DFT results

rhombohedral Y3Pd2Al7 in R-3m was studied in r²SCAN, where its reflectivity (450 nm) equals 52 %, its reflectivity (550 nm) equals 51 %, its reflectivity (633 nm) equals 49 % and its reflectivity (650 nm) equals 48 %. Within r²SCAN, IrPdGa2 in P4/mmm is found to have a reflectivity (450 nm) of 45 %, a reflectivity (550 nm) of 51 %, a reflectivity (633 nm) of 50 % and a reflectivity (650 nm) of 48 %. Within r²SCAN, monoclinic ordered HfGa0.5Al0.5 in P21/m is found to have a reflectivity (450 nm) of 44 %, a reflectivity (550 nm) of 47 %, a reflectivity (633 nm) of 49 % and a reflectivity (650 nm) of 49 %. trigonal Hf3V8W in P3m1 was studied in r²SCAN, where its reflectivity (450 nm) equals 62 %, its reflectivity (550 nm) equals 62 %, its reflectivity (633 nm) equals 63 % and its reflectivity (650 nm) equals 63 %. Sr2RhZrO6 in Fm-3m was studied in r²SCAN, where its reflectivity (450 nm) equals 15 %, its reflectivity (550 nm) equals 15 %, its reflectivity (633 nm) equals 14 % and its reflectivity (650 nm) equals 13 %. Within r²SCAN, tetragonal Cu5ZnIn2 in P4/mmm is found to have a reflectivity (450 nm) of 59 %, a reflectivity (550 nm) of 55 %, a reflectivity (633 nm) of 47 % and a reflectivity (650 nm) of 45 %. Within r²SCAN, monoclinic TiNb3In in C2/m is found to have a reflectivity (450 nm) of 53 %, a reflectivity (550 nm) of 58 %, a reflectivity (633 nm) of 59 % and a reflectivity (650 nm) of 59 %. Within r²SCAN, tetragonal Nb2RuIr in P4/mmm is found to have a reflectivity (450 nm) of 62 %, a reflectivity (550 nm) of 61 %, a reflectivity (633 nm) of 58 % and a reflectivity (650 nm) of 57 %. orthorhombic SrYNi2Si4 in Amm2 was studied in r²SCAN, where its reflectivity (450 nm) equals 41 %, its reflectivity (550 nm) equals 42 %, its reflectivity (633 nm) equals 44 % and its reflectivity (650 nm) equals 43 %. Within r2SCAN+rVV10, monoclinic La4SbP2Se in P2/m is found to have a reflectivity (450 nm) of 32 %, a reflectivity (550 nm) of 30 %, a reflectivity (633 nm) of 30 % and a reflectivity (650 nm) of 30 %. Within r²SCAN, YCu4Au8 in I4/mmm is found to have a reflectivity (450 nm) of 51 %, a reflectivity (550 nm) of 58 %, a reflectivity (633 nm) of 73 % and a reflectivity (650 nm) of 75 %. tetragonal Y2AgSi2 in P4/mbm was studied in r²SCAN, where its reflectivity (450 nm) equals 46 %, its reflectivity (550 nm) equals 41 %, its reflectivity (633 nm) equals 42 % and its reflectivity (650 nm) equals 41 %. hexagonal Zr3RuAl3Si2 in P-62m was studied in r²SCAN, where its reflectivity (450 nm) equals 53 %, its reflectivity (550 nm) equals 48 %, its reflectivity (633 nm) equals 51 % and its reflectivity (650 nm) equals 52 %. rhombohedral La3N2 in R-3m was studied in r2SCAN+rVV10, where its reflectivity (450 nm) equals 21 %, its reflectivity (550 nm) equals 24 %, its reflectivity (633 nm) equals 36 % and its reflectivity (650 nm) equals 38 %. MgPdAu in Cm was studied in r²SCAN, where its reflectivity (450 nm) equals 52 %, its reflectivity (550 nm) equals 59 %, its reflectivity (633 nm) equals 62 % and its reflectivity (650 nm) equals 63 %. Within r²SCAN, monoclinic Sc4Ag3In2 in C2/m is found to have a reflectivity (450 nm) of 47 %, a reflectivity (550 nm) of 51 %, a reflectivity (633 nm) of 52 % and a reflectivity (650 nm) of 52 %. tetragonal La2IrPdAg in P4/nmm was studied in r²SCAN, where its reflectivity (450 nm) equals 49 %, its reflectivity (550 nm) equals 49 %, its reflectivity (633 nm) equals 52 % and its reflectivity (650 nm) equals 52 %. LaPt3As in P4/nmm was studied in r²SCAN, where its reflectivity (450 nm) equals 54 %, its reflectivity (550 nm) equals 47 %, its reflectivity (633 nm) equals 50 % and its reflectivity (650 nm) equals 49 %. rhombohedral Sc4Ni2RhIn in R-3m was studied in r²SCAN, where its reflectivity (450 nm) equals 39 %, its reflectivity (550 nm) equals 40 %, its reflectivity (633 nm) equals 44 % and its reflectivity (650 nm) equals 44 %. Within r²SCAN, orthorhombic ScVB3 in Cmcm is found to have a reflectivity (450 nm) of 50 %, a reflectivity (550 nm) of 47 %, a reflectivity (633 nm) of 49 % and a reflectivity (650 nm) of 48 %. tetragonal BaAg2GeAs in I4mm was studied in r²SCAN, where its reflectivity (450 nm) equals 41 %, its reflectivity (550 nm) equals 40 %, its reflectivity (633 nm) equals 40 % and its reflectivity (650 nm) equals 40 %. Within r²SCAN, tetragonal TaPt6Zn in P4/mmm is found to have a reflectivity (450 nm) of 66 %, a reflectivity (550 nm) of 58 %, a reflectivity (633 nm) of 56 % and a reflectivity (650 nm) of 56 %. AgHg2GaSe4 in I-42m was studied in r2SCAN+rVV10, where its reflectivity (450 nm) equals 26 %, its reflectivity (550 nm) equals 34 %, its reflectivity (633 nm) equals 31 % and its reflectivity (650 nm) equals 31 %. orthorhombic ZrCuGa in Imm2 was studied in r²SCAN, where its reflectivity (450 nm) equals 41 %, its reflectivity (550 nm) equals 45 %, its reflectivity (633 nm) equals 49 % and its reflectivity (650 nm) equals 49 %.